Computed values

Q: What does PBEsol+DMFT give for I5Nb (space group P-1, #2) (at 6 GPa)?
A: The calculated band gap is 0.27 eV.
As measured, I5Nb (phase not stated) at ambient pressure has a band gap of 1.0 eV.

Task: estimate the LDA result for AgCo3Cu2 (space group P3m1, #156).
Answer: net magnetic moment 0.81 μB/atom